## Ag₃F₈ (space group P2₁/c, no. 14), (141̄) face
r2SCAN results
surface energy per unit area: 0.29 J m-2